{"formula": "OH-terminated α-cristobalite SiO2(101) with 4.9 single Si-OH groups per nm²", "case": "band of the Si-O stretch of O bonded to Hf and Si (mixed with the Hf-O stretch of O bonded to Hf and Si; motion of the slab's own bonds; one mode per cell) at the reacting site after the step O-HfCl3* + HCOOH → O-HfCl2(O2CH)* + HCl (earlier: HfCl4 binds at O-H and loses Cl as HCl), cell area 1.6 nm²", "xc": "r2SCAN+rVV10", "remark": "such values missed their lab check in r2SCAN+rVV10; the product may have lower forms", "harmonic frequency ω [cm⁻¹]": 1030, "harmonic band position after H → D exchange [cm⁻¹]": 1031}